Simulation summary

Calculations on Sc2Nb3Si4 [P21/c] with DFT-r2SCAN yield a ⟨q_Bader⟩(Sc) of 1.52 e, a ⟨q_Bader⟩(Nb) of 0.75 e and a ⟨q_Bader⟩(Si) of -1.32 e. With r²SCAN+rVV10, we obtain for FrNa2BS3 [Pmmn] an energy separation ΔE to the next valence band of 0.00 eV. With DFT-r2SCAN, we obtain for Mg2RhZn6 [P42/mnm] a worst-axis resistivity scaling figure of merit ρ_0 × λ of 14.0 ×10⁻¹⁶ Ω m². Calculations on Y3BiS6 [R-3] with r²SCAN+rVV10 yield a CBM effective mass of 0.96 m0. Calculations on InTi4N2S [P-6m2] with DFT-r2SCAN yield a Re(ε) at 633 nm of -1.8 and an imaginary permittivity ε″ at 633 nm of 21. Calculations on CsTm2Cu3Se5 [Cmcm] with DFT-r2SCAN yield a V_zz at the Cs nucleus of 8.49 ×10²¹ V/m², an asymmetry parameter of the electric field gradient at Cs of 0.53, a Cs quadrupolar coupling magnitude of 0.704 MHz and a max. NQR freq. (Cs) of 0.146 MHz. With r²SCAN+rVV10, we obtain for HgTcO4F [C2/m] a V/N of 17.5 Å3/atom. Calculations on SrLaCuS3 [Pnma] with DFT-r2SCAN yield a number of 5d electrons per lanthanum atom in filled states of 1.8, a number of 4f electrons per lanthanum atom in filled states of 0.2, a DOS-weighted average of E − E_VBM over occupied La 4f states of -1.80 eV, a number of 3d electrons per copper atom in filled states of 9.7, a DOS-weighted average of E − E_VBM over occupied Cu 3d states of -1.91 eV and a number of 3p electrons per sulfur atom in filled states of 5.0.